With RPBE, we obtain for In2AsSb (P-4m2, tetragonal) a N(E) within ~0.2 eV of EF of 0.421 states/eV per atom. Calculations on Mn4Ni3Pd (Im-3m, cubic) (+3% biaxial strain in the (111) plane) with SevenNet-0 (machine-learned potential) yield an atomic volume of 14 A^3/atom. Calculations on Si4C3Ge (Pm, monoclinic) (-1% biaxial strain in the (001) plane) with PBEsol yield a N(E) within ~0.2 eV of EF of 0.126 states/eV per atom, a strain energy per atom of 2.051 meV/atom and an avg. in-plane stress (+ = tension) of -2.656 GPa. With rVV10, we obtain for SnMoS4 (P-6m2, hexagonal) an enthalpy of formation of -0.5 eV/atom. Calculations on KIn2CSb (P4mm, tetragonal) with PBE (remark: doubtful) yield a N(E) within ~0.2 eV of EF of 0.315 states/eV per atom. Calculations on YScN2 (P4/mmm, tetragonal) with r2SCAN (remark: doubtful) yield a conduction-band effective mass of 0.22 mₑ. Calculations on HfSnO4 (Cmmm) (at 8 GPa) with SevenNet-l3i5 (machine-learned potential) yield an atomic volume of 12 A^3/atom. With SevenNet-0+D3(BJ) (machine-learned potential), we obtain for Ca2HfSnO6 (C2/m) an enthalpy of formation of -3.0 eV/atom.